First-principles data

r²SCAN run on Au2CSc2 (R-3m) finished: resistivity times mean free path, ρλ (along c) = 31.43 10⁻¹⁶ Ω m²
SG4 run on Mg3CdTe4 (P-4m2) finished: lowest optical phonon at the zone centre (negative if imaginary) = 35.59 cm⁻¹
LDA+U run on Cu4ErZn (F-43m), lattice fixed to that of ScCu4Zn finished: magnetic moment = 0.49 μB/atom
GGA-PBEsol run on AuCsF6 (R-3), biaxial ε∥ = -1%, (10-10) plane finished: energy relative to the unstrained cell = 0.308 meV/atom, mean in-plane stress, positive in tension = -0.244 GPa
GGA-PBEsol run on YTiSe (P4/nmm) finished: lowest optical phonon at the zone centre (negative if imaginary) = 70.49 cm⁻¹
r²SCAN run on Al2Ga3InSb6 (P3m1) (remark: without LO-TO splitting) finished: highest zone-center phonon = 324 cm-1
PBEsol+DMFT run on Ba2ScRuO6 (Fm-3m) (remark: not the ground state) finished: largest lasting moment of a d shell in the paramagnet = 2.312 μB, largest instantaneous moment of a d shell = 2.636 μB
LAK run on HgMgO2 (R-3m), at 4 GPa finished: calculated smallest direct gap = 2.861 eV
SOGGA run on Hg4Mg2S5Se (Cm) finished: volume = 24.7 Å³/atom
PET-OMAD-S (machine-learned potential) run on Ge2Sn (I-4m2) finished: mean lattice thermal conductivity at 300 K = 14.16 W/(m K), lattice thermal conductivity across the c axis at 300 K = 15.59 W/(m K), lattice thermal conductivity along the c axis at 300 K = 11.30 W/(m K), mean lattice thermal conductivity at 300 K with a single isotope of each element = 15.02 W/(m K)
HSE run on Te2V (P-6m2) (remark: doubtful: it includes the strain energy of another functional's geometry) finished: formation energy = -0.47 eV/atom
r2SCAN+rVV10 run on In2N3Sc (P-3m1), biaxial ε∥ = -1.5%, (0001) plane finished: energy relative to the unstrained cell = 8.292 meV/atom, mean in-plane stress, positive in tension = -7.076 GPa
optPBE-vdW run on RbAu (Fm-3m), on the lattice of CsAu (remark: without LO-TO splitting) finished: highest zone-center phonon = 52 cm-1
r²SCAN run on GeSi3 (Pmmn), +3% biaxial strain in the (001) plane, other dimensions held finished: energy relative to the unstrained cell = 23.16 meV/atom, mean in-plane stress, positive in tension = 5.695 GPa
SevenNet-l3i5 (machine-learned potential) run on Cd3In3P3SSe2 (Cm) (remark: without LO-TO splitting) finished: highest zone-center phonon = 317 cm-1
optB88-vdW run on CsPd2Rb3Te4 (C2) (remark: doubtful) finished: electron effective mass = 0.48 m_e